InScYN₃ in P3m1
functional: GW (G0W0 from LDA)
calculated smallest direct gap: 3.040 eV

In₄ZnMgO₈ in F4̄3m
functional: PBEsol
electron effective mass: 0.20 m₀

NiCo₃C₂ in Pm, -2.4% biaxial strain parallel to (001)
functional: PBEsol
DOS within ~0.2 eV of EF: 0.626 states/eV per atom
mean in-plane stress (negative in compression): -8.424 GPa

HfGeO₄ in P4̄m2
functional: PBEsol
electron effective mass: 0.26 m₀